PBE predicts that FeB-type NiY [#62] has a DOS within ~0.2 eV of EF of 0.752 states/eV per atom. PBEsol predicts that the neutral point defect Hᵢ in hexagonal B₂Re (supercell size: 24 atoms) has a largest displacement of a host atom of 0.034 angstrom. LDA predicts that the point defect Ca_Sr in O₃RuSr [#74] (1-in-6 replacement) has a DOS within ~0.4 eV of EF of 0.701 states/eV per atom, a spin polarisation near the Fermi level of -8.17 %, a net μ_spin per cell of 6.934 Bohr magnetons and a largest local spin magnetic moment μ_spin of 0.810 Bohr magnetons. r2SCAN predicts that S₄Se₂Sn₃Te₂Ti [#8] (remark: doubtful: it includes the strain energy of another functional's geometry) has a ΔHf of -0.56 eV atom⁻¹.